{"formula": "crystalline MoVN2 on amorphous ZrO2 with 2 O/nm² between them", "xc": "r²SCAN", "remark": "a learned potential made the glass", "vacuum work function of the separated metal slab [eV]": 4.811, "work of adhesion W_ad for rigid separation [J m-2]": 3.048}
{"formula": "B2 VTc(100)/tetragonal CaHCl(001) interface", "xc": "r2SCAN+rVV10 with HSE06 band edges", "remark": "this method failed a lab check: a barrier's change between two metals on one substrate", "Schottky barrier to the conduction band [eV]": 1.16, "Schottky barrier to the valence band [eV]": 3.76}
{"formula": "cubic ZrN(100)/cubic BeSe(100) interface", "xc": "r2SCAN+rVV10 with HSE06 band edges", "remark": "this method failed a lab check: a barrier's change between two metals on one substrate", "Schottky barrier to the conduction band [eV]": 1.29, "Schottky barrier to the valence band [eV]": 2.04}
{"formula": "platinum contact on beta-phase Ga₂O₃, Pt(110)/β-Ga₂O₃(100), with tin on the gallium site at the interface", "case": "1.89×10¹⁴/cm²", "xc": "HSE", "remark": "a lone dopant may differ; an idealized interface; the same calculation in r2SCAN failed its lab check on Si and Ge", "dopant-induced shift of the electron Schottky barrier [eV]": -0.20}